DFT results

Within transition-state theory on r2SCAN+rVV10, the reaction MoCl5 → MoCl4* + Cl* at a full inhibitor layer of diethyl sulfide (bound by Et2S → C2H5S* + C2H5*; 2.6 per nm²), less one molecule per cell, on bare Mo(110) (1.54 nm² cell, gas at 10 Pa) (remark: not checked against measurements; an unconfirmed saddle; the inhibitors move aside, over an unknown barrier; the product can fall back, so it assumes a further step that takes 1 s; the reference layer relaxed to a lower form; with estimated vibrations) is found to have a log10 of the net rate per site in s⁻¹, ignoring competing reactions (250 °C) of 0.2, a log10 of the net rate per site in s⁻¹, ignoring competing reactions (400 °C) of 0.2 and a log10 of the net rate per site in s⁻¹, ignoring competing reactions (550 °C) of 0.1.
The reaction O-H* + Hf(MeCp)2Me(OMe) → O-Hf(MeCp)2Me* + MeOH (Hf(MeCp)2Me(OMe) = methoxo(methyl)bis(methylcyclopentadienyl)hafnium) at a full inhibitor layer of bis(dimethylamino)dimethylsilane (bound by SiMe2(NMe2)2 + H* → SiC4H12N* + C2H7N; 2.1 per nm²) on amorphous SiO<sub>2</sub> with 4.1 OH/nm² (1.45 nm² slab cell, gas phase at 10 Pa) was studied in transition-state theory on optB88-vdW//r2SCAN+rVV10 (remark: not checked against measurements; one patch of a glass that a learned potential made; the slab has a lower form; with estimated vibrations), where its log10 of the net rate per site in s⁻¹, ignoring competing reactions (150 °C) equals -11.2, its log10 of the net rate per site in s⁻¹, ignoring competing reactions (250 °C) equals -10.1 and its log10 of the net rate per site in s⁻¹, ignoring competing reactions (350 °C) equals -9.4.
The reaction O-H* + HfCp2Cl2 → O-Hf(C5H5)2Cl* + HCl (HfCp2Cl2 = dichlorobis(cyclopentadienyl)hafnium) on β-Si<sub>3</sub>N<sub>4</sub>(0001) with 6.0 × 10¹⁴ cm⁻² OH and 6.0 × 10¹⁴ cm⁻² NH (1.50 nm² slab cell, gas phase at 10 Pa) was studied in transition-state theory on HSE06-D3(BJ)//r2SCAN+rVV10 (remark: r2SCAN+rVV10 missed its lab check on sticking probabilities; the saddle may be that of another motion; the slab has a lower form), where its log10 of the net rate per site in s⁻¹, ignoring competing reactions (150 °C) equals -1.0, its log10 of the net rate per site in s⁻¹, ignoring competing reactions (250 °C) equals -1.0, its log10 of the net rate per site in s⁻¹, ignoring competing reactions (350 °C) equals -1.0 and its log10 of the net rate per site in s⁻¹, ignoring competing reactions (450 °C) equals -1.0.
The reaction Ru(EtCp)2 → C14H17Ru* + H* (by C-H scission, and then H2O leaves to the gas; Ru(EtCp)2 = bis(ethylcyclopentadienyl)ruthenium) at a full inhibitor layer of acetic acid (bound by AcOH + OH* → C2H3O2* + H2O; 5.7 per nm²), less one molecule per cell, on wurtzite CoO(0001) with 5.7 bridging OH per nm² (a model of native cobalt oxide) (1.40 nm² slab cell, gas phase at 10 Pa) was studied in transition-state theory on r2SCAN+rVV10 (remark: not checked against measurements; with estimated vibrations), where its log10 of the net rate per site in s⁻¹, ignoring competing reactions (150 °C) equals -19.7, its log10 of the net rate per site in s⁻¹, ignoring competing reactions (250 °C) equals -15.4 and its log10 of the net rate per site in s⁻¹, ignoring competing reactions (350 °C) equals -12.5.
Within transition-state theory on ωB97M-V//r2SCAN+rVV10, the reaction AlMe2(OiPr) → AlMe(OiPr)* + Me* (AlMe2(OiPr) = isopropoxodimethylaluminium) on amorphous HfO<sub>2</sub> with 6.7 OH/nm² (1.19 nm² slab cell, gas phase at 10 Pa) (remark: r2SCAN+rVV10 missed its lab check on sticking probabilities; includes a rearrangement of the surface; one patch of a glass that a learned potential made; the product can fall back, so it assumes a further step that takes 1 s; with estimated vibrations) is found to have a log10 of the net rate per site in s⁻¹, ignoring competing reactions (150 °C) of -5.3, a log10 of the net rate per site in s⁻¹, ignoring competing reactions (250 °C) of -4.3, a log10 of the net rate per site in s⁻¹, ignoring competing reactions (350 °C) of -3.7 and a log10 of the net rate per site in s⁻¹, ignoring competing reactions (450 °C) of -3.2.
Within transition-state theory on r2SCAN+rVV10, the reaction Ru(EtCp)(NC4H4) → Ru(EtCp)* + NC4H4* (Ru(EtCp)(NC4H4) = (ethylcyclopentadienyl)(pyrrolyl)ruthenium) on clean C54-TiSi<sub>2</sub>(001) (1.57 nm² slab cell, gas phase at 10 Pa) (remark: this method missed its lab check on sticking probabilities; a higher saddle may lie on the way; the adsorbed molecule has a nearly broken bond; the product can fall back, so it assumes a further step that takes 1 s; the slab has a lower form) is found to have a log10 of the net rate per site in s⁻¹, ignoring competing reactions (150 °C) of -2.5, a log10 of the net rate per site in s⁻¹, ignoring competing reactions (250 °C) of -1.9, a log10 of the net rate per site in s⁻¹, ignoring competing reactions (350 °C) of -1.5 and a log10 of the net rate per site in s⁻¹, ignoring competing reactions (450 °C) of -1.3.
The reaction Ru(EtCp)2 → Ru(EtCp)* + EtCp* (Ru(EtCp)2 = bis(ethylcyclopentadienyl)ruthenium) at a full inhibitor layer of acetylacetone (enol) (bound by Hacac → C5H7O2* + ½ H2; 2.7 per nm²) on clean W(110) surface (1.48 nm² slab cell, gas phase at 10 Pa) was studied in transition-state theory on rev-vdW-DF2//r2SCAN+rVV10 (remark: not checked against measurements; a structure isn't fully relaxed; from a constrained structure, not a true saddle; the final products' energy is unknown; the inhibitors move aside, over an unknown barrier; with estimated vibrations), where its log10 of the net rate per site in s⁻¹, ignoring competing reactions (150 °C) equals -55.0, its log10 of the net rate per site in s⁻¹, ignoring competing reactions (250 °C) equals -44.9 and its log10 of the net rate per site in s⁻¹, ignoring competing reactions (350 °C) equals -37.9.
Within transition-state theory on optB88-vdW//r2SCAN+rVV10, the reaction C4H4N* + H* → pyrrole at a full inhibitor layer of pyrrole (bound by pyrrole + OH* → C4H4N* + H2O; 2.7 per nm²) on amorphous Al<sub>2</sub>O<sub>3</sub> with 7.2 OH/nm² (surface cell area 1.11 nm²) (remark: r2SCAN+rVV10 missed its lab check on layers' densities and losses; one patch of a glass that a learned potential made; the slab has a lower form) is found to have a log10 of the net rate per site in s⁻¹, ignoring competing reactions (150 °C) of 7.5, a log10 of the net rate per site in s⁻¹, ignoring competing reactions (250 °C) of 8.6, a log10 of the net rate per site in s⁻¹, ignoring competing reactions (350 °C) of 9.3 and a log10 of the net rate per site in s⁻¹, ignoring competing reactions (450 °C) of 9.8.
The reaction Hf(NMe2)4 → Hf(NMe2)3* + NMe2* (Hf(NMe2)4 = tetrakis(dimethylamido)hafnium) at a full inhibitor layer of 1,3-dimethylimidazol-2-ylidene (bound by IMe → C5H7N2* + ½ H2; 3.8 per nm²), less one molecule per cell, on clean Ru(0001) surface (1.57 nm² slab cell, gas phase at 10 Pa) was studied in transition-state theory on r2SCAN+rVV10 (remark: not checked against measurements; from a constrained structure, not a true saddle; the final products' energy is unknown; with estimated vibrations), where its log10 of the net rate per site in s⁻¹, ignoring competing reactions (150 °C) equals -56.7, its log10 of the net rate per site in s⁻¹, ignoring competing reactions (250 °C) equals -47.1 and its log10 of the net rate per site in s⁻¹, ignoring competing reactions (350 °C) equals -40.6.
Within transition-state theory on optB88-vdW//r2SCAN+rVV10, the reaction MoCl5 → MoCl4* + Cl* at a full inhibitor layer of benzenethiol (bound by PhSH → C6H5S* + ½ H2; 2.8 per nm²), less one molecule per cell, on bare TiN(100) slab (1.78 nm² slab cell, gas phase at 10 Pa) (remark: not checked against measurements; an unconfirmed saddle; the inhibitors move aside, over an unknown barrier; the product can fall back, so it assumes a further step that takes 1 s; with estimated vibrations) is found to have a log10 of the net rate per site in s⁻¹, ignoring competing reactions (250 °C) of -6.4, a log10 of the net rate per site in s⁻¹, ignoring competing reactions (400 °C) of -4.9 and a log10 of the net rate per site in s⁻¹, ignoring competing reactions (550 °C) of -3.9.
The reaction Si-H* + SnCl4 → Si-Cl* + SnHCl3 on Si(100)-(2×1):H with one H per dimer atom (1.18 nm² slab cell, gas phase at 10 Pa) was studied in transition-state theory on rev-vdW-DF2//r2SCAN+rVV10 (remark: this method missed its lab check on sticking probabilities), where its log10 of the net rate per site in s⁻¹, ignoring competing reactions (150 °C) equals -6.8, its log10 of the net rate per site in s⁻¹, ignoring competing reactions (250 °C) equals -5.4, its log10 of the net rate per site in s⁻¹, ignoring competing reactions (350 °C) equals -4.5 and its log10 of the net rate per site in s⁻¹, ignoring competing reactions (450 °C) equals -3.8.
Within transition-state theory on r2SCAN+rVV10, the reaction RuO4 → RuO4* (between the inhibitors) at a full inhibitor layer of butanoic acid (bound by nPrCOOH → C4H7O2* + ½ H2; 6.1 per nm²), less one molecule per cell, on clean Cu(111) surface (1.48 nm² slab cell, gas phase at 10 Pa) (remark: not checked against measurements; from a constrained structure, not a true saddle; the adsorbed precursor is ionized, so this holds only at about one per cell; the inhibitors move aside, over an unknown barrier; the top may be a constrained point on the way into the layer; with estimated vibrations) is found to have a log10 of the net rate per site in s⁻¹, ignoring competing reactions (150 °C) of 4.3, a log10 of the net rate per site in s⁻¹, ignoring competing reactions (250 °C) of 4.3 and a log10 of the net rate per site in s⁻¹, ignoring competing reactions (350 °C) of 4.2.